compound & space group & system & theory & formation energy [eV] \\
\hline
Ge₃Si₁₃ & No. 1 & neutral missing Si atom (V(Si)) (site 3 of 7), 32-atom host supercell, Si-rich regime & DFT-PBEsol & 3.14 \\
AlScN₂ & No. 99 & neutral missing Al atom (V(Al)) (site 1 of 3), 48-atom cell, chemical potentials of the pure elements & DFT-PBEsol & 6.87 \\